Calculated properties

Calculations on a surface Hf atom (bonded to 6 O, and to P of the adsorbate; 1.1 Å below the adsorbate-free surface's top heavy atom) beside intact adsorbed PH3 on HfO<sub>2</sub>(001) (monoclinic, hydroxylated, bridging OH at 7.6 nm⁻²) (surface coverage 0.95 nm⁻²) with PBEsol ΔSCF on r2SCAN+rVV10 geometries (remark: its lab check passed, but had no case like this; its calibration, in a metal, may not carry over; less sure for a transition metal in a compound) yield a core-level Hf 4f7/2 binding energy (from the vacuum level of the adsorbate-free surface, calibrated to one measured line) of 20.99 eV.
Calculations on the ligand transfer F* + HCl → Cl* + HF, which hands Cl to a top Sn atom (originally bonded to 5 O and 1 F) on fluorinated rutile SnO2(110), with 9.3 F per nm² (1.29 nm² cell) with transition-state theory on RPBE//r2SCAN+rVV10 (remark: r2SCAN+rVV10 missed its lab check on barriers; sensitive to the slab's thickness) yield a log10 of the rate of crossing the barrier in s⁻¹ (from the gas at 1 Torr, per free site, 150 °C) of -11.2, a log10 of the rate of crossing the barrier in s⁻¹ (from the gas at 1 Torr, per free site, 250 °C) of -8.6 and a log10 of the rate of crossing the barrier in s⁻¹ (from the gas at 1 Torr, per free site, 350 °C) of -6.8.
Calculations on AB-type thermal Ru ALD on Ru(10-11) (A = Ru(EtPh)(chd), B = N<sub>2</sub>H<sub>4</sub>) (doses: 10 Pa for 2 s then 100 Pa for 10 s, with 5 s purges, PhEt: ethylbenzene, chd: 1,3-cyclohexadiene) with a mean-field microkinetic model on optB88-vdW//rev-vdW-DF2 (worse than guessing on published processes) (remark: this model missed its lab check; the model has no sink for the precursor's carbon, so any that stays limits growth; no growth of Ru, with solid C favoured; that may be false, as this functional puts deposition too far uphill) yield a net Ru growth per cycle (100 °C) of 0.00 atoms/nm², a net Ru growth per cycle (200 °C) of 0.00 atoms/nm² and a net Ru growth per cycle (300 °C) of 0.00 atoms/nm².
With LAK on r2SCAN geometries, we obtain for an O atom (bonded to 3 In and 1 Zn; 3.25 Å from the defect) at an O vacancy with one H 2.6 Å away (charge -1; as H on metal; the missing O was bonded to 2 In and 1 Zn; the metals nearest to the vacant site are In at 1.5 Å, In at 1.9 Å, Zn at 3.3 Å, Zn at 3.4 Å and Zn at 3.5 Å) in InGaZnO<sub>4</sub> in a low-density amorphous state at 5.53 g/cm³ (remark: such values missed their lab check; a learned potential made the glass; the structure isn't a minimum in HSE06; metals trap two of the electrons, and in HSE06 such forms are almost never as stable as charge +1) a quadrupole coupling C_Q of ¹⁷O of -1.24 MHz.
With ωB97M-V/SMD//B3LYP-D4, we obtain for In–N bond cleavage in In(OH)F(H<sub>2</sub>O)-NHIn(OH)<sub>2</sub>(H<sub>2</sub>O) (a cluster model of InN) by HF in aqueous solution (extra explicit waters: 3, etchant: 1 M, path: new group binds to the metal first) (remark: this method missed its lab check; the change with temperature is unreliable; the metal has fewer neighbors than in many solids, so may react far more easily than its film; the metal may hold too few waters; ωB97M-V's barriers on metals are below measured ones; forms with a further bridge, which can be much lower, were left out) a Gibbs energy barrier at 80 °C (largest rise from the reactants or any minimum reached first) of 69.4 kJ/mol and a log10 of the Eyring rate per bond in s⁻¹ (80 °C, 1 mol/L of etchant) of 2.6.
With HSE, we obtain for aluminum on the germanium site next to aluminum on the germanium site in argutite (germanium(IV) oxide) (charge -1, spin 1/2, about Cs symmetry, nucleus: Ge with 6 O at 1.84 to 1.97 Å, 1.97 Å from the atom with the most spin) (remark: the isotropic part lacks core polarization) an isotropic ⁷³Ge hyperfine coupling a of 8.11 MHz and an axial ⁷³Ge hyperfine coupling b (A∥ = a + 2b) of 0.31 MHz.
With r²SCAN, we obtain for silicon on the gallium site next to a gallium vacancy in gallium mononitride (ground-state configuration in each charge state) (remark: not checked against measurements) a lowest principal value of the elastic dipole (positive if it expands the crystal) (charge -1, Fermi level at the valence band top) of -7.6 eV, a middle principal value of the elastic dipole (positive if it expands the crystal) (charge -1, Fermi level at the valence band top) of -3.3 eV and a highest principal value of the elastic dipole (positive if it expands the crystal) (charge -1, Fermi level at the valence band top) of -2.0 eV.
With rev-vdW-DF2, we obtain for an isolated Ni atom adsorbed on the clean α-Al<sub>2</sub>O<sub>3</sub>(0001) surface (remark: the same calculation in r2SCAN+rVV10 missed its lab check on barriers; relaxed in another spin state, of nearly the same energy; functionals disagree on its spin) a hopping diffusion barrier in the easiest direction of 0.393 eV.
With RPBE//rev-vdW-DF2, we obtain for the reaction Ti(CH3)(NH2)Cp2* + H* → Ti(NH2)Cp2* + CH4* on N/Ti-terminated TiN(100) an activation barrier from the separately adsorbed reactants of 0.91 eV.
With HSE06 on r2SCAN geometries, we obtain for a Ga atom (bonded to 4 O; 3.58 Å from the defect) at an O vacancy with one H 2.0 Å away (charge -1; as H on metal; the missing O was bonded to 3 In; the metals nearest to the vacant site are In at 1.7 Å, In at 1.7 Å, In at 2.2 Å, Ga at 3.6 Å and Ga at 3.6 Å) in amorphous multicomponent oxide with In, Ga and Zn cations in a mole ratio of 3:1:2 (remark: such values missed their lab check; a learned potential made the glass; metals trap two of the electrons, and in HSE06 such forms are almost never as stable as charge +1) a quadrupole coupling C_Q of ⁷¹Ga of -10.0 MHz.
With HSE06 ΔSCF, we obtain for an Al atom (bonded to 4 O at 1.76 to 2.19 Å and 1 S at 2.16 Å; bonded to the added S; 3.1 Å into the amorphous Al2O3 from the interface) at an O vacancy with added S (charge 0; 5.3 Å into the amorphous Al2O3 from the interface) in a stack of amorphous Al2O3 on amorphous InGaZnO4 (remark: atoms' shifts narrowly missed their lab check; one small model of the interface; the frozen core made Al's shifts 12% off in test molecules) a core-level Al 2p binding-energy shift (relative to the same atom without the defect) of -0.30 eV.
Calculations on the step Mo((CH<sub>3</sub>)<sub>3</sub>CN)2(N(CH<sub>3</sub>)<sub>2</sub>)2* ⟶ Mo((CH<sub>3</sub>)<sub>3</sub>CN)2(CH<sub>3</sub>NCH<sub>2</sub>)(N(CH<sub>3</sub>)<sub>2</sub>)* + H* over Mo(110) bearing 9.1 × 10¹⁴ CO cm⁻² (A = 1.75 nm²) with r2SCAN+rVV10//rev-vdW-DF2 (remark: the same calculation in rev-vdW-DF2 missed its lab check on clean surfaces' barriers; it binds differently on the clean surface) yield an energy of the transition state less that on the clean surface, both relative to the gas of 3.92 eV.
With r2SCAN+rVV10 with HSE06 band edges, we obtain for lead on the aluminum site in Al<sub>2</sub>SbAs [P-4m2, #115] (ordered alloy) (remark: this method missed its lab check on levels) a zero phonon line (hole capture at charge 0) of 1.01 eV, a relaxation energy (hole capture at charge 0) of 0.22 eV, a mean phonon energy (hole capture at charge 0) of 23 meV, a lower bound on the Huang Rhys factor (hole capture at charge 0) of 9.5, a classical barrier to nonradiative capture (hole capture at charge 0) of 0.72 eV and an emission width at 300 K (hole capture at charge 0) of 0.26 eV.
With r2SCAN with half a core hole, we obtain for an O atom (neighbours Ga at 2.00 Å (which has 5 O), In at 2.11 Å (6 O), In at 2.16 Å (6 O), In at 2.21 Å (5 O)) in amorphous InGaO_x (In/Ga = 2/1) (non-defective cell, melt-quench realization 7, spectrum broadened by 1 eV, photon energies calibrated using the experimental ZnO peak) (remark: such values missed their lab check; a learned potential made the glass) an onset of the O K-edge absorption (where the cross-section reaches 0.25 Mb) of 531.65 eV, a centroid of the O K-edge absorption (over 528 to 548 eV) of 539.08 eV, a peak energy of the O K-edge absorption (1st of 3 peaks) of 534.0 eV, a peak energy of the O K-edge absorption (2nd of 3 peaks) of 537.4 eV and a peak energy of the O K-edge absorption (3rd of 3 peaks) of 540.1 eV.
Calculations on the band of the O-H stretch of OH bonded to Si (one mode per cell) at the reacting site after the step O-HfCl3* + MeNH2 → O-HfCl2(NHMe)* + HCl (earlier: HfCl4 binds at O-H and loses Cl as HCl) on (101)-oriented alpha-cristobalite SiO<sub>2</sub> with 4.9 Q3 Si-OH surface sites per nm² (simulation cell of 1.6 nm²) with GGA-PBEsol (remark: not checked against measurements; another conformer than in r2SCAN+rVV10; the product may have lower forms) yield an infrared intensity (per cell, field normal to the surface) of 1.3 km/mol.
Calculations on the Al(CH<sub>3</sub>)<sub>2</sub> + CHF<sub>3</sub> abstraction channel of the gas-phase AlH(CH<sub>3</sub>)<sub>2</sub> + CF<sub>3</sub> reaction with transition-state theory with Eckart tunneling on PW6B95-D3(BJ)//ωB97X-D3(BJ) yield a log10 of the rate constant in cm³ molecule⁻¹ s⁻¹ (100 °C, high-pressure limit) of -14.8, a log10 of the rate constant in cm³ molecule⁻¹ s⁻¹ (200 °C, high-pressure limit) of -14.7, a log10 of the rate constant in cm³ molecule⁻¹ s⁻¹ (300 °C, high-pressure limit) of -14.5 and a log10 of the rate constant in cm³ molecule⁻¹ s⁻¹ (400 °C, high-pressure limit) of -14.4.